First-principles data

According to HSE06 hybrid DFT, hexagonal BaLiP (P63/mmc, no. 194) has a computed band gap of 1.7 eV.